DFT results

lanthanum indium oxide (010) surface [P2₁/m, No. 11], film thickness 4.1 Å
functional: HISS+SOC
valence band maximum below the vacuum level: 6.8 eV

BaSrPt2Pb6 [Amm2]
functional: GGA-PBEsol
E_f: -0.4 eV/atom